Simulation summary

We ran r2SCAN+rVV10 on KAcS2 in Fd-3m and found that its ΔH_f is -2.19 eV atom⁻¹. When PdAu3S8 in P2/m is calculated with vdW-DF-cx, the net spin moment is 0.00 μ_B/atom. When rutile FeO2 is calculated with r²SCAN, the shear modulus is 71 GPa and the E-modulus is 181 GPa. We ran r²SCAN on the (11-22) surface of Ta5Nb2 in P6/mmm and found that its work function φ is 3.81 eV. When MgZnSiO4 in Pnma (temperature: 300) is calculated with Boltzmann equation in r2SCAN, the orientation-averaged phonon thermal conductivity at 300 K from r²SCAN Boltzmann transport calculations is 4.25 W/m-K, the lattice thermal conductivity along the least conductive direction at 300 K (r2SCAN) is 2.70 W/m-K, the ratio of κ_L in the most conductive direction to that in the least conductive at 300 K (Boltzmann transport, r²SCAN) is 2.00, the average frequency-normalised phonon linewidth at 300 K (Boltzmann transport, r2SCAN) is 2.90 % and the coherence fraction κ_C/(κ_P + κ_C) at 300 K from r2SCAN BTE calculations is 13.00 %. We ran r2SCAN+U on BeTi2B2O8 in I-42m and found that its net spin moment is 0.00 μ_B/atom. When ScSnSbO6 in P42nm (temperature: 300) is calculated with Boltzmann equation in r2SCAN, the r2SCAN direction-averaged lattice thermal conductivity κ_L at 300 K is 25.7 W/m-K, the worst-direction phonon thermal conductivity k_ph at 300 K (Boltzmann transport, r2SCAN) is 23.97 W/m-K, the ratio of κ_L in the most conductive direction to that in the least conductive at 300 K (Boltzmann transport, r²SCAN) is 1.21, the average frequency-normalised phonon linewidth at 300 K (Boltzmann transport, r2SCAN) is 0.91 % and the coherence fraction κ_C/(κ_P + κ_C) at 300 K from r2SCAN BTE calculations is 1.50 %. When the (211) surface of Bi8SiF6 in P422 is calculated with r²SCAN (remark: perhaps lowered by a distortion), the surface energy is 0.15 J/m2. Experimentally, LiI (cubic, Fm-3m) has a formation enthalpy of -270.3 kJ/mol (298 K). We ran r2SCAN+D4 on LiI in P4/nmm and found that its ΔH_f is -1.35 eV atom⁻¹. When Sr6CaBi2F10 in I4/mmm is calculated with r²SCAN, the net spin moment is 0.00 μ_B/atom. We ran r2SCAN+rVV10 on a (100)-oriented surface of forsterite (Mg2SiO4) in Pnma and found that its surface energy is 1.37 J/m2. We ran r²SCAN on V5MoGeSi in Pmm2 and found that its bulk modulus K is 212 GPa. We ran PBEsol on Ti2Tc5Ge2 in P3m1 and found that its crystal density is 9.61 g/cm3, its energy relative to competing phases is 54 meV/atom and its density of states at the Fermi level is 0.96 per eV per atom. We ran r2SCAN+rVV10 on TlAl3As4 in Pmn21 and found that its ΔH_f is -0.42 eV atom⁻¹. We ran r²SCAN on Zn8Zr7TiN16 in Pm and found that its average volume per atom is 13.3 Å^3/atom. When CaNiCo2O6 in Cmcm is calculated with r2SCAN+rVV10, the bulk modulus K is 135 GPa. We ran LDA on Mo4C3 in C2/m and found that its ΔH_f is -0.09 eV atom⁻¹. We ran r²SCAN on Sc4GeS3 in I4/mmm and found that its phonon-limited electrical resistivity at 300 K in the lowest-resistivity direction is 21.36 uOhm cm. We ran Boltzmann equation in PET-MAD, on a structure that the potential relaxed and DFT didn't on KSrI3 in R3c (temperature: 300) and found that its phonon ⟨Γ/ω⟩ at 300 K (MLIP, BTE) is 7.30 %. We ran r2SCAN+U on monoclinic TiO in C2/m and found that its bulk modulus K is 179 GPa. When RaNiO3 in P63/mmc (temperature: 300) is calculated with r²SCAN, the r2SCAN Boltzmann-transport lattice thermal conductivity κ_l along the best-conducting direction at 300 K is 57.18 W/m-K, the directionally averaged lattice thermal conductivity κ_l at 300 K for a monoisotopic composition (Peierls–Boltzmann equation, r2SCAN) is 22.87 W/m-K, the 4ph scattering rate Γ_4ph normalised by the total rate for heat-carrying modes at 300 K (BTE with r2SCAN force constants) is 13.1 %, the Λ at κ_cum/κ_L = 0.5 (r2SCAN phonon BTE, 300 K) is 39.1 nm, the κ_L along a at 300 K (BTE, r2SCAN) is 3.49 W/m-K and the BTE-calculated b-direction phonon thermal conductivity κ_ph at 300 K in r2SCAN is 3.49 W/m-K. We ran r²SCAN on Pt3Sn2S2 in R-3m and found that its average volume per atom is 20.4 Å^3/atom. As measured, MoO3 (orthorhombic, Pnma) has a formation enthalpy of -745.17 kJ/mol (298.15 K, combustion calorimetry). When MoO3 in Pna21 is calculated with r2SCAN+U, the ΔH_f is -1.90 eV atom⁻¹. When Ti4SiN3 in P63/mmc is calculated with r²SCAN, the average volume per atom is 10.9 Å^3/atom. When NaPt2Si2 in I4/mmm is calculated with LDA, the ΔH_f is -0.56 eV atom⁻¹. When a Bi2Hg3O6(01-12) slab in R-3c is calculated with r2SCAN+rVV10 (remark: perhaps lowered by a distortion), the surface energy is 0.35 J/m2. We ran HSE06 on Ti2O3F2 in I41/amd and found that its calculated band gap is 4.05 eV. When AlGe2Te in P-3m1 is calculated with r2SCAN+rVV10, the crystal density is 4.66 g/cm3, the energy relative to competing phases is 0 meV/atom and the E_coh is 3.84 eV atom⁻¹. When AgThNTe in P4/nmm is calculated with r²SCAN, the average volume per atom is 22.2 Å^3/atom. We ran r2SCAN+rVV10 on Y4CoAl3W4O24 in P1 and found that its shear modulus is 112 GPa and its E-modulus is 282 GPa. When InSb3S6 in Cmc21 is calculated with HSE06+D3, the calculated band gap is 1.99 eV. When a SiBAs(101) slab in Imm2 is calculated with r²SCAN (remark: may be polar), the surface energy is 1.28 J/m2.